Ce-doped polar orthorhombic (Pca2_1) ZrO2 with Ce on 6.25% of cation sites, the dopants filling adjacent cation planes normal to the polar phase's c axis in turn, Zr30Ce2O64 supercell, zero stress by r2SCAN+rVV10 → mean BEC of Ce 5.54 e, mean BEC of Zr 5.41 e, mean BEC of O -2.71 e
polar orthorhombic (Pca21) ZrO2 with Ce on 12.5% of the cation sites, with the dopants filling adjacent cation planes in turn, normal to the polar phase's c axis, stress-free, Zr28Ce4O64 cell by r2SCAN+rVV10 → mean BEC of Ce 5.55 e, mean BEC of Zr 5.44 e, mean BEC of O -2.73 e
HfO2 with the monoclinic P21/c structure and 6.25% cationic substitution by Ce, epitaxially strained to the (111) plane of the polar phase at +2% biaxial strain, in its own lowest-energy orientation, single Hf30Ce2O64 SQS by r2SCAN+rVV10 → mean BEC of Ce 5.55 e, mean BEC of Hf 5.19 e, mean BEC of O -2.61 e